DFT results

Mg 5-mer on Si(111) with a complete CH$_3$ termination of one CH$_3$ on every top Si atom, lowest heaped or upright form
functional: r²SCAN+rVV10
shortest Mg-Mg bond length in the cluster: 2.96 Å
d$_{min}$(H_surf): 3.16 Å
cluster net charge from Bader analysis: 0.13 e
μ$_{spin}$(cluster), Hirshfeld: 0.0 μ_B
E$_{adh}$, frozen free-cluster reference (positive = bound): 0.42 eV

Pt(111)-supported Mg4 cluster, lowest flat-lying form
functional: r²SCAN+rVV10
remark: the program warned about an electronic state
shortest Mg-Mg bond length in the cluster: 3.17 Å
d$_{min}$(Pt_surf): 2.51 Å
cluster net charge from Bader analysis: 5.14 e
μ$_{spin}$(cluster), Hirshfeld: 0.0 μ_B
E$_{adh}$, frozen free-cluster reference (positive = bound): 12.41 eV

a 4-atom Mg cluster on bare RuO2(110), lowest flat-lying form
functional: DFT (PBEsol)
remark: the slab's magnetism may be an artefact
shortest Mg-Mg bond length in the cluster: 3.27 Å
d$_{min}$(O_surf): 2.04 Å
μ$_{spin}$(cluster), Hirshfeld: 0.0 μ_B
E$_{adh}$, frozen free-cluster reference (positive = bound): 11.68 eV

Mg_3 on bare wz-ZnO(10$\bar{1}$0), lowest flat-lying form
functional: r²SCAN+rVV10
shortest Mg-Mg bond length in the cluster: 3.22 Å
d$_{min}$(O_surf): 1.97 Å
cluster net charge from Bader analysis: 4.30 e
μ$_{spin}$(cluster), Hirshfeld: 0.0 μ_B
E$_{adh}$, frozen free-cluster reference (positive = bound): 5.47 eV

a 5-atom Mg cluster on Ru(0001), lowest flat-lying form
functional: r²SCAN+rVV10
remark: the program warned about an electronic state
shortest Mg-Mg bond length in the cluster: 3.05 Å
d$_{min}$(Ru_surf): 2.56 Å
cluster net charge from Bader analysis: 5.58 e
μ$_{spin}$(cluster), Hirshfeld: 0.0 μ_B
E$_{adh}$, frozen free-cluster reference (positive = bound): 11.56 eV